Cu2 In1 Mn1 Se4 [I-42m] was studied in DFT (LDA), where its DOS near EF (about ±0.4 eV) equals 0.370 states/eV per atom, its spin polarization around the Fermi energy equals 65.42 % and its largest atomic spin magnetic moment equals 4.153 μB.

Within vdW-DF3-opt1, Ir1 Mo3 Ta4 [Pmmm] is found to have a DOS near EF (about ±0.4 eV) of 0.546 states/eV per atom.

Within DFT (LDA), Co substituting for Cu (site 1 of 2) in PtNiCu2 [I-4m2] (25% Co) (remark: doubtful: the average over energy may be far from the value at the Fermi level itself, and can even change the other way) is found to have a DOS near EF (about ±0.4 eV) of 1.145 states/eV per atom.

Within v2-sregTM, C1 In5 P4 [I4/m] is found to have a DOS near EF (about ±0.4 eV) of 0.504 states/eV per atom.